Crystal & Symmetry & Case & Theory & Remark & Result \\
\hline
Si(100)-(2×1), with one NH2 and one H on each dimer, and every NH2 on the same side of the row & - & band of the wag of NH2 bonded to Si (the higher in wavenumber of 2 such; one mode per cell) at the reacting site after the step N-H* + MoO2Cl2 → N-MoO2Cl* + HCl, 1.2 nm² cell & DFT-PBEsol & the product may have lower forms & wave number (harmonic) 645 cm⁻¹ \\
clean Ru(0001) surface & - & loss peak (mostly the antisymmetric deformation of CH3 bonded to C) in the infrared difference spectrum (after less before, reacting groups only, field normal to the surface, 20 cm-1 line width) of the step Et* → CH2=CH2* + H* (earlier: Et is adsorbed alone), 1.0 nm² cell & r²SCAN+rVV10 & such values missed their lab check in r2SCAN+rVV10; the product may have lower forms & wave number (harmonic) 1463 cm⁻¹ \\
4H-SiC & P63mc & Cl on C's site next to Si on C's site, 4H polytype, charge +2, Cs symmetry, local vibrational mode: the highest of 2, in a phonon gap & PBEsol at r²SCAN's lattice & its lab check passed, but had no case like this & wave number within the harmonic approximation 678 cm⁻¹ \\
OH-terminated α-cristobalite SiO$_{2}$(101) with 4.9 single Si-OH groups per nm² & - & band of the bend of OH bonded to Si (mixed with the motion of the slab's own bonds; the lower in wavenumber of 2 such; one mode per cell) at the reacting site after the step O-HfCl3* + MeNH2 → O-HfCl2(NHMe)* + HCl (earlier: HfCl4 binds at O-H and loses Cl as HCl), 1.6 nm² cell & rev-vdW-DF2 & such values missed their lab check in r2SCAN+rVV10; the product may have lower forms; less sure, as it couples to atoms that were held & wave number (harmonic) 850 cm⁻¹ \\